First-principles data

1. Rb2Au2I3Cl3 (Fmm2, orthorhombic): BLYP+D3 electron effective mass m* 0.15 m_0
2. Cd2SeSO8 (Amm2, orthorhombic): PBEsol+U electron effective mass m* 0.39 m_0
3. 27R-SiC (R3m, rhombohedral): DFT-PBE electron effective mass m* 0.39 m_0; vs observed: SiC (phase not stated): electron mass 0.6 m_e
4. PbSiN2 (P3m1), +0.5% biaxial strain in the (0001) plane: r2SCAN+rVV10 (remark: doubtful) electron effective mass m* 0.60 m_0